Computed values

| crystal | theory | shear modulus [GPa] | Young's modulus [GPa] |
|---|---|---|---|
| pyrochlore cadmium pyroniobate | r2SCAN | 86 | 221 |